DFT results

crystal	symmetry	case	functional	remark	¹⁷⁷Hf A-tensor eigenvalue of smallest magnitude [MHz]	hafnium-177 hyperfine interaction tensor eigenvalue with the middle absolute value [MHz]	largest-magnitude principal value of the ¹⁷⁷Hf hyperfine tensor [MHz]
hafnium zirconate	Pc	carbon-fluorine pair (CO–FO), polar orthorhombic phase, Hf and Zr in alternate (001) planes, charge -2, spin 1/2, on the O site with 1 Hf and 2 Zr at a mean 2.11 Å and the O site with 2 Hf and 2 Zr at a mean 2.19 Å, about C1 symmetry, nucleus: Hf with 7 O at 2.05 to 2.26 Å, 3.23 Å from the atom with the most spin	DFT-HSE06	hardly checked against measurements for such a metal; the isotropic part lacks core polarization	-2.77	-10.4	-12.2
HfO2	Pca21	C on O's site next to a vacancy of O, charge +3, spin 1/2, on the O site with 3 Hf at a mean 2.10 Å and the O site with 4 Hf at a mean 2.18 Å, about C1 symmetry, nucleus: Hf with 6 O at 2.03 to 2.22 Å and 1 C at 2.32 Å, 2.32 Å from the atom with the most spin	DFT-HSE06	the electron may be partly the host's own; the isotropic part lacks core polarization	-7.48	-14.0	-14.3
hafnium(IV) silicate	I41/amd	nickel atom occupying a hafnium lattice site (NiHf), charge -2, spin 1, about C2v symmetry, nucleus: Hf with 8 O at 2.06 to 2.31 Å, 3.43 Å from the atom with the most spin, mean of 2 alike	DFT-HSE06	hardly checked against measurements for such a metal; the isotropic part lacks core polarization	-0.92	-1.13	-1.28